DFT results

V3NiIr2 in C2/m, No. 12 was studied in SG4 (remark: doubtful: it includes the strain energy of another functional's geometry), where its mixing energy relative to VIr and VNi in the P4/mmm structure equals -28.70 meV/atom.